DFT results

compound & symmetry & case & experiment & theory & remark & computed electronic band gap [eV] \\
\hline
AuSn & P21/m & - & AuSn (B8_1, P63/mmc): band gap 0 eV (a metal, no gap) & PBEsol & - & 0.00 \\
SnNb3O6 & P6_322 & - & - & HSE06 & - & 0.00 \\
C7H9NO2S & P1 & - & - & TASK & - & 4.92 \\
Al5FeHf & P4/mmm & under an applied pressure of 5 GPa & - & HSE06 & - & 0.00 \\
Ni2MnRhSe8 & C2/m & under an applied pressure of 4 GPa & - & sX-LDA & not the ground state; doubtful & 0.00 \\
Ti2ZrS & Cmcm & - & - & r2SCAN+SOC & - & 0.00 \\
CrLaH6 & R-3m & - & - & HSE06 & not the ground state & 1.70 \\
FeLuGe2 & Cmcm & -3% (001) biaxial strain & - & r2SCAN & - & 0.00 \\
AlCuNi & Imma & under an applied pressure of 6 GPa & - & PBEsol & - & 0.00 \\
C2H6Se6 & P2_1/c & - & - & PBE0 & - & 1.66 \\
AlGa3In2As6 & P2 & - & - & HSE06 & - & 1.14 \\
ordered CsCaAs0.25P0.25Sb0.5 & Ama2 & - & - & HSE06 & - & 2.20 \\